{"compound": "WPd12Zn3", "space_group": "P4/mmm", "method": "r²SCAN", "L* value": 82, "CIELAB a*": 5, "b*": 2, "C*": 5}
{"compound": "AsP3", "space_group": "R3m", "method": "HSE", "calculated band gap Eg [eV]": 0.67}
{"compound": "ScNpCl6", "space_group": "C2/m", "method": "r2SCAN+rVV10", "effective mass of electrons [m_e]": 1.90}
{"compound": "ZnBeTe2", "space_group": "R3m", "method": "r2SCAN+rVV10", "shortest Be–Te bond length [Å]": 2.44, "shortest Zn–Te bond length [Å]": 2.59}